Calculated properties

| Formula | System | Theory | Remark | Result |
|---|---|---|---|---|
| a-HfO₂ slab with 6.7 surface OH per nm² | reaction O-H* + Hf(OiPr)4 → O-Hf(OiPr)3* + iPrOH (Hf(OiPr)4 = tetraisopropoxohafnium) at a full inhibitor layer of bis(dimethylamino)dimethylsilane (bound by SiMe2(NMe2)2 + H* → SiC4H12N* + C2H7N; 1.7 per nm²), 10 Pa gas pressure, 1.19 nm² cell | transition-state theory on rev-vdW-DF2//r²SCAN+rVV10 | not checked against measurements; a surface atom is drawn up, over an unknown barrier; from a constrained structure, not a true saddle; one patch of a glass that a learned potential made; the top may be a constrained point on the way into the layer; with estimated vibrations | log10(k_−1/s⁻¹) for the reverse step at 250 °C 9.4; log10 of the probability of reaction per gas-surface collision at 250 °C -13.7 |
| amorphous SiO₂ surface with a Si-CH₃ density of 4.1 nm⁻² | reaction Hf(NEtMe)4 → Hf(NEtMe)3* + NEtMe* (opening one of the surface's Si-O bonds; Hf(NEtMe)4 = tetrakis(ethylmethylamido)hafnium), 10 Pa gas pressure, 1.45 nm² cell | transition-state theory on optB88-vdW//r²SCAN+rVV10 | r2SCAN+rVV10 missed its lab check on sticking probabilities; a lower path may exist; may include the release of crowding strain; one patch of a glass that a learned potential made; the saddle covers only part of the step; the slab may have a lower form | log10 of the net turnover frequency in s⁻¹ at 150 °C, neglecting competing reactions -16.0; log10 of the net turnover frequency in s⁻¹ at 250 °C, neglecting competing reactions -14.5; log10 of the net turnover frequency in s⁻¹ at 350 °C, neglecting competing reactions -13.5; log10 of the net turnover frequency in s⁻¹ at 450 °C, neglecting competing reactions -12.8 |
| W(110) (clean surface) | HfCl4 adsorbed on a full inhibitor layer of FC6H4NH2 (bound by FC6H4NH2 → C6H5NF* + ½ H2; 2.7 per nm²), less one molecule per cell,, 1.48 nm² of surface per supercell | transition-state theory on optB88-vdW//r²SCAN+rVV10 | not checked against measurements; with estimated vibrations | Arrhenius activation energy for molecular desorption (250 °C) 1.69 eV; log10 of the molecular desorption rate constant in s⁻¹ at 150 °C -1.8; log10 of the molecular desorption rate constant in s⁻¹ at 250 °C 2.0; log10 of the molecular desorption rate constant in s⁻¹ at 350 °C 4.6 |
| O-precovered Ru(0001) (θ = 0.25 ML, hcp hollows, 2×2 structure) | MoO2Cl2 adsorbed on a full inhibitor layer of butanethiol (bound by BuSH → C4H9S* + ½ H2; 5.7 per nm²), 1.76 nm² of surface per supercell | optB88-vdW//r²SCAN+rVV10 | not checked against measurements | molecular ΔE_ads (negative for binding) -0.66 eV |
| TiN(111) covered by a full O layer sitting where the next N layer would be, one-third H-terminated, with the O-MoOCl₃* formed by O-H* + MoOCl₄ → O-MoOCl₃* + HCl | reaction MoOCl3* + H2 → MoHCl3(OH)*, 10 Pa gas pressure, 0.93 nm² cell | transition-state theory on r²SCAN+rVV10 | not checked against measurements; other bonds change too; the precursor's own reaction is doubtful; the product can fall back, so it assumes a further step that takes 1 s; with estimated vibrations | log10 of the net turnover frequency in s⁻¹ at 150 °C, neglecting competing reactions -11.5; log10 of the net turnover frequency in s⁻¹ at 250 °C, neglecting competing reactions -10.8; log10 of the net turnover frequency in s⁻¹ at 350 °C, neglecting competing reactions -10.9; log10 of the net turnover frequency in s⁻¹ at 450 °C, neglecting competing reactions -11.0 |
| Cu(100), with half a layer of Cl in fourfold hollows (c(2×2)) | reaction HfCl4 → HfCl4 (which only trades Cl with the surface, and is left with no bond to it), 1.01 nm² cell, gas at 10 Pa | transition-state theory on rev-vdW-DF2//r²SCAN+rVV10 | this method missed its lab check on sticking probabilities; a product has no bond to the surface, and might desorb | log10(k_−1/s⁻¹) for the reverse step at 250 °C 0.8 |
| bare W-terminated WC(0001) | reaction HfCp(NMe2)3 → Hf(NMe2)3* + C5H5* (HfCp(NMe2)3 = (cyclopentadienyl)tris(dimethylamido)hafnium), 10 Pa gas pressure, 0.88 nm² cell | transition-state theory on rev-vdW-DF2//r²SCAN+rVV10 | this method missed its lab check on sticking probabilities; a higher saddle may lie on the way; crowded by its periodic images; the product can fall back, so it assumes a further step that takes 1 s; with estimated vibrations | log10 of the net turnover frequency in s⁻¹ at 150 °C, neglecting competing reactions -3.6; log10 of the net turnover frequency in s⁻¹ at 250 °C, neglecting competing reactions -2.9; log10 of the net turnover frequency in s⁻¹ at 350 °C, neglecting competing reactions -2.5; log10 of the net turnover frequency in s⁻¹ at 450 °C, neglecting competing reactions -2.3 |
| pristine (110) surface of NiAl | reaction C4H9S* → C4H9* + S* at a full inhibitor layer of butanethiol (bound by BuSH → C4H9S* + ½ H2; 6.5 per nm²), 0.92 nm² of surface per supercell | RPBE//r²SCAN+rVV10 | r2SCAN+rVV10 missed its lab check on layers' densities and losses; the products may lie far above their lowest places | ΔE_rxn (adsorbed products) 0.82 eV |